First-principles data

VF2 (P42/mnm) by r2SCAN+U -> electron DOS effective mass 0.58 m_e, effective conduction band density of states (300 K) 1.1e+19 per cm³, energy offset of the next same-spin conduction band 0.69 eV, effective mass of a hole (m*h) 5.9 m_e, hole density-of-states effective mass 6.6 m_e, effective density of states in the valence band at 300 K 4.3e+20 per cm³
ThCr2Si2-type SmCo2Si2 by r²SCAN -> reflectivity for light of wavelength 450 nm 39 %, reflectivity for light of wavelength 550 nm 41 %, reflectivity for light of wavelength 633 nm 45 %, reflectivity for light of wavelength 650 nm 47 %
Bi3ReO8 (I213, no. 199) by r²SCAN -> electron DOS effective mass 18 m_e, effective conduction band density of states (300 K) 1.9e+21 per cm³, CB1–CB2 separation 0.00 eV, effective mass of a hole (m*h) 4.7 m_e, hole density-of-states effective mass 3.7 m_e, effective density of states in the valence band at 300 K 1.8e+20 per cm³
CaHf(AsO4)2 (I-4m2, no. 119) by r²SCAN -> elastic stiffness C11 271 GPa, elastic stiffness C12 46.8 GPa, elastic stiffness C13 101 GPa, elastic stiffness C33 379 GPa, elastic stiffness C44 72.7 GPa, elastic stiffness C66 26.3 GPa
K3Pd2O4 (Cmcm, no. 63) by r²SCAN -> local magnetic moment on O 0.12 Bohr magnetons
KZnRhF6 (Imma, no. 74) by r²SCAN -> formation energy per atom -2.37 eV per atom
Ti2Ta4Ge3C3 (C2/c, no. 15) by r²SCAN -> ħω_p 4.28 eV, r.m.s. Fermi speed 4.24 ×10⁵ m/s, electrical resistivity times electron MFP 13.3 ×10⁻¹⁶ Ω m², lowest plasma frequency ωp 3.29 eV, maximum Drude plasma frequency 4.77 eV, resistivity–mean free path product along the best axis 11.0 ×10⁻¹⁶ Ω m²
Tl2HgPaBr6 (P1, no. 1) by r2SCAN+rVV10 -> 5f orbital population per Pa atom (occupied states) 1.8, protactinium 5f band centre (filled states only, valence band top at zero) -1.26 eV, 4p orbital population per Br atom (occupied states) 5.3, bromine 4p band centre (filled states only, valence band top at zero) -3.39 eV